C12H11ClO4S in P-1 by r²SCAN+rVV10 -> effective hole mass along a direction 10° from the a axis 2.8 m0, mh* (2° from c) 8.2 m0
BiCrO6Sn in P4_2nm by r²SCAN+U -> conduction-band effective mass 0.32 m0
AgCu4F8 in C2/m by r²SCAN+U -> mean atomic volume 14.6 Å³/atom
Br6GaPaRb in P-31c by r²SCAN+rVV10 -> Bader partial charge averaged over Rb sites 0.86 e, Bader partial charge averaged over Ga sites 0.70 e, Bader partial charge averaged over Pa sites 2.32 e, Bader partial charge averaged over Br sites -0.65 e
Cs3KW2S8 in P-3m1 by r²SCAN+rVV10 -> enthalpy of formation -1.16 eV per atom
La2ScZnO in P4/mmm by r²SCAN -> Js 0.086 T, spin polarization ratio at the Fermi level 11 %
C13H16O4 in P2_1 by r²SCAN+rVV10 -> carbon 2p occupation number per atom 2.8, normalized first moment of the occupied C 2p projected density of states about the VBM -4.59 eV, hydrogen 1s occupation number per atom 0.7, normalized first moment of the occupied H 1s projected density of states about the VBM -4.83 eV, oxygen 2p occupation number per atom 4.5, normalized first moment of the occupied O 2p projected density of states about the VBM -3.73 eV
B4MgTi in P6/mmm by r²SCAN -> average Bader volume of Mg 5.0 Å3, average Bader volume of Ti 8.3 Å3, average Bader volume of B 10.3 Å3